Q: What does r2SCAN+D3(BJ)-ATM give for Cd_Si in 3C-SiC (F4̄3m, #216) (on 1 of 27 sublattice sites)?
A: The substitution energy is 6.08 eV.

Task: estimate the MACE-MPA-0 (machine-learned potential) result for Hf substituting for Y (14-fold site) in Y5Ir3 (P63/mcm) (1 in 20).
Answer: substitution energy -0.06 eV

Task: estimate the SevenNet-l3i5 (machine-learned potential) result for Lu_Y in tetragonal Y₂Pt₉Sb (P4/mmm, #123) (on 1 of 4 sublattice sites).
Answer: substitution energy -0.33 eV

Task: estimate the HSE06 result for Pt_Ge in cristobalite-type GeO₂ (P4₁2₁2, #92) (on 1 of 8 sublattice sites).
Answer: substitution energy 6.35 eV

Task: estimate the r²SCAN result for Sr_Hf in cubic Hf₃Zn₃N (Fd3̄m, #227) (on 1 of 12 sublattice sites).
Answer: substitution energy 2.44 eV

Task: estimate the r2SCAN+D3(BJ)-ATM+SOC result for I substituting for Se (site 1 of 2) in Hf5S6Se4 (C2/m) (1 in 12) (remark: doubtful: it includes the strain energy of another functional's geometry).
Answer: substitution energy 0.56 eV

Task: estimate the LDA result for Zr substituting for Ti in TiCu2 (P6/mmm) (1 in 9) (remark: doubtful: it includes the strain energy of another functional's geometry).
Answer: substitution energy 0.08 eV

Q: What does PBEsol give for Rh_Ti in ramsdellite-type TiO₂ (on 1 of 8 sublattice sites)?
A: The substitution energy is 7.59 eV.

Q: What does vdW-DF-cx give for Hg_Ga in hexagonal Nb₄InGaB₂ (P6̄m2, #187) (on 1 of 4 sublattice sites) (remark: doubtful: it includes the strain energy of another functional's geometry)?
A: The substitution energy is 0.31 eV.

Q: What does r2SCAN+rVV10 give for Cu_Ti (12-fold site) in tetragonal Ti₅Te₄ (I4/m, #87) (on 1 of 15 sublattice sites)?
A: The substitution energy is 1.04 eV.

Task: estimate the r2SCAN+D3(BJ) result for C substituting for O (site 8 of 8) in SiO2 (C2/m) (1 in 24).
Answer: substitution energy 8.03 eV

Task: estimate the r2SCAN+SOC result for Hf substituting for Sc in ScRuGa5 (P4/mmm) (1 in 4).
Answer: substitution energy 0.55 eV

Q: What does PET-OMAD-S (machine-learned potential) give for Bi_Cu in stannite Cu₂HgSiTe₄ (I4̄2m, #121) (on 1 of 8 sublattice sites)?
A: The substitution energy is 1.57 eV.

Q: What does PBEsol give for Ru substituting for Fe in FeSb4 (C2) (1 in 6)?
A: The substitution energy is -0.35 eV.

Q: What does PBEsol give for Te_Sb in orthorhombic InGa₄As₄Sb (Imm2, #44) (on 1 of 5 sublattice sites) (remark: doubtful)?
A: The substitution energy is -0.13 eV.

Q: What does OFR2 give for Au_Zn in cubic Cu₇Zn (Fm3̄m, #225) (on 1 of 4 sublattice sites) (remark: doubtful: it includes the strain energy of another functional's geometry)?
A: The substitution energy is 0.23 eV.